Formula	Symmetry	Theory	Remark	Formation energy per atom [eV atom⁻¹]
NiFe2TiO6	R3, No. 146	optB88-vdW	doubtful: it includes the strain energy of another functional's geometry	-2.01
Cu2Au3Sn	Cmmm, No. 65	r²SCAN	-	0.02
K3VTe4	I-43m, No. 217	PET-OMAD-S (machine-learned potential)	-	-0.66
In6AlAs2Bi5	Cm, No. 8	r²SCAN	-	-0.15